Calculated properties

Task: estimate the PBEsol result for CMoN₃TaTi₂ (P3m1, #156).
Answer: computed band gap 0.00 eV

Task: estimate the PBEsol result for O₆Sn₃Ti (P4/mmm, #123).
Answer: computed band gap 1.24 eV

Task: estimate the PBEsol result for C₂SiZr (P6₃mc, #186) (cell parameters taken from TiSiC₂).
Answer: computed band gap 0.69 eV

Q: What does optB88-vdW give for B2 MgAu (Pm-3m)?
A: The computed band gap is 0.00 eV.